Simulation summary

Within r2SCAN on HSE06 geometries, vanadium incorporated on the silicon sublattice in 3C-SiC in F-43m, #216 (3C polytype, charge -1, spin 1, about Td symmetry, nucleus: C with 4 Si at 1.87 to 1.89 Å, 4.78 Å from the atom with the most spin, mean of 12 alike) (remark: in a test radical the isotropic part was over 25% off the all-electron value) is found to have a carbon-13 contact hyperfine coupling of 1.57 MHz and a dipolar ¹³C hyperfine coupling constant T (A∥ = a_iso + 2T) of 0.14 MHz.

Iridium on a lattice site in C in Fd-3m, #227 (charge 0, spin 1/2, about C3v symmetry, nucleus: C with 3 C at 1.50 Å and 1 Ir at 1.84 Å, 1.84 Å from the atom with the most spin) was studied in PBEsol on HSE06 geometries, where its carbon-13 contact hyperfine coupling equals 37.6 MHz, its dipolar ¹³C hyperfine coupling constant T (A∥ = a_iso + 2T) equals 30.7 MHz and its atomic spin population (Voronoi partitioning) equals 0.244 electrons.